compound & space group & theory & remark & effective mass of electrons [mₑ] \\
\hline
tetragonal Li2AcBS4 & I-42m, No. 121 & AK13 & - & 0.55 \\
monoclinic Ba4Tl3InBi4 & Cm, No. 8 & optPBE-vdW & doubtful & 0.25 \\
Li6YLuSb4 & C2/m & HISS & doubtful & 0.32 \\
monoclinic K2CaTiS4 & P2/m, No. 10 & BEEF-vdW & - & 0.87 \\
rhombohedral CsTlI2 & R3m, No. 160 & DFT (LDA) & - & 0.34 \\
monoclinic RhClI2 & C2/m, No. 12 & r2SCAN+D3(BJ)-ATM & - & 1.13 \\
tetragonal RbMgAgTe2 & I-4m2, No. 119 & TASK & - & 0.26 \\
tetragonal Ti2Pt2AlSb & I-42d, No. 122 & DFT (PBEsol) & doubtful & 0.58 \\